Within GFN1-xTB (tight binding), Al3P2As [I-4m2] is found to have a bulk elastic modulus of 69 GPa.
Within DFT (PBE), Sr₂BiTaO₆ [Pmm2] is found to have a CBM effective mass of 2.10 mₑ.
Within MACE-MPA-0 (machine-learned potential), Li2PbNAs [P4/mmm] is found to have a bulk elastic modulus of 59 GPa.
Within PET-OMat-S (machine-learned potential), ordered Mg₀.₅Zn₀.₅Si₀.₅Ge₀.₅O₃ [R3] (+0.5% strain applied along the [0001] axis) is found to have an energy relative to the unstrained structure of 0.200 meV per atom and a uniaxial stress (+ tensile, − compressive) of 1.299 GPa.